{"compound": "PtSe4V", "space_group": "C2/m, #12", "method": "optB88-vdW", "remark": "doubtful: it includes the strain energy of another functional's geometry", "formation energy per atom [eV atom⁻¹]": -0.45}
{"compound": "antifluorite K2S", "method": "PET-MAD-S 1.6+D3(BJ) (machine-learned potential)", "remark": "without LO-TO splitting", "highest Γ-point phonon frequency [1/cm]": 178}
{"compound": "ordered Si0.5Ge0.5", "space_group": "P-3m1, #164", "method": "PW91", "cell volume per atom [Å^3/atom]": 22.4}
{"compound": "HgSeTeZn", "space_group": "P3m1, #156", "method": "r2SCAN", "remark": "without LO-TO splitting", "highest Γ-point phonon frequency [1/cm]": 174}